wurtzite GaN (P63mc), Ir on Ga's site, charge 0, spin 1, about Cs symmetry, nucleus: Ir with 4 N at 2.02 to 2.13 Å, part of the defect and with the most spin by HSE06 hybrid DFT (remark: transition-metal guests' couplings missed their lab check; much of the isotropic part may be the PAW potential's error; the PAW potential made test molecules' isotropic parts too large; the orbital term is left out, and may be large; the isotropic part lacks core polarization; in a test radical the isotropic part was over 25% off the all-electron value) → ¹⁹³Ir A-tensor principal component of least magnitude -43.1 MHz, iridium-193 hyperfine tensor eigenvalue with the second-largest absolute value -47.2 MHz, principal value of A(¹⁹³Ir) with the largest magnitude -94.7 MHz